Calculated properties

Within DFT (r2SCAN), P4SeTe5 (C2/m) is found to have a mean distance from the P site to its 6 nearest neighbours of 2.821 Å.